Calculated properties

HSE06 run on rock-salt lead monosulfide, Nb_Pb (remark: this charge state isn't settled) finished: d_min(Nb–S), q = +3 = 2.46 angstrom, Nb displacement from the ideal lattice site, charge state +3 = 0.00 angstrom, d_min(Nb–S), q = +2 = 2.52 angstrom, Nb displacement from the ideal lattice site, charge state +2 = 0.00 angstrom